Formula; Symmetry; System; experiment; Functional; Remark; Result
Ra2ScWO6; Fm-3m; neutral W-on-Sc antisite, 40-atom cell, from the pure elements; -; hybrid DFT (HSE06); doubtful: it includes the strain energy of another functional's geometry; defect formation enthalpy ΔH_f 6.4 eV
Cd5ZnSe6; P1; neutral Se vacancy (site 5 of 6), 24-atom cell; -; DD-RSH-CAM; -; "theoretical largest spacing between adjacent energy levels near the Fermi level 2.095 eV; theoretical energy gap between occupied and unoccupied states 2.095 eV"
PdSnSe4; C2/m; sheet, 4 layers; -; DFT (r2SCAN); -; electron affinity χ 5.1 eV
Al3In4N7; I-4m2, No. 119; -; -; PET-OMat-S (machine-learned potential); -; "elastic stiffness coefficient c44 102.8 GPa; Poisson's ratio (Voigt–Reuss–Hill average) 0.275; theoretical Vickers hardness (H_v, empirical model) 11.70 GPa"
tetragonal tin monoxide; -; -; a = 3.79, c = 4.83 Å (romarchite); r²SCAN+D3(BJ); -; "unit-cell edge length a 3.795 Å; c 4.784 Å"
FeNbGe (001); Pnma, No. 62; 10.5 Å thick film; -; r²SCAN+rVV10; -; surface formation energy 1.9 J/m^2
Sn2Ir2Ti2LiNa; P-4m2, No. 115; -; -; SCAN+rVV10; doubtful: it includes the strain energy of another functional's geometry; formation energy referenced to the F-43m phases of LiTiIrSn and NaTiIrSn 9.088 meV/atom
Sn3Cu2Zn2SiP8; C2, No. 5; -; -; TASK; -; mean density of states in a window of roughly ±0.4 eV centred on E_F 0.356 states/eV per atom
ordered Si0.5Ge0.125Sn0.375; P3m1, No. 156; neutral silicon vacancy defect (site 3 of 4), 32-atom supercell, elemental reference states; -; SevenNet-l3i5 (machine-learned potential); -; defect formation enthalpy ΔH_f 1.2 eV
IrSnSe4; C2/m; sheet, 1 layer; -; r²SCAN+D3(BJ)-ATM; -; work function φ 6.0 eV
Rh3In; Pmmn; (100) surface, 6.8 Å film; -; rMS-RPBEl; -; theoretical band gap 0.0 eV
WBaN3; C2/m, No. 12; -; -; DFT (r2SCAN); -; V/N 17 Å3/atom
InAgGeO4; I-4, No. 82; -; -; DFT (r2SCAN); -; "unit-cell edge length a 5.440 Å; c 7.775 Å; theoretical density 5.186 g/cm^3; ⟨d_NN⟩ 1.889 Å; min. internuclear distance 1.758 Å"
Zn5Ir2La5; C2/m, No. 12; -; -; DFT (r2SCAN); -; V/N 25 Å3/atom
Bi2In2STe5; P2/m; -; -; r²SCAN+D3(BJ); -; V/N 32 Å3/atom
alpha-mercury sulfide; -; chromium atom occupying a mercury lattice site, substituted fraction x = 1/12; -; PET-OMat-S (machine-learned potential); doubtful: it includes the strain energy of another functional's geometry; energy of substitution 0.1 eV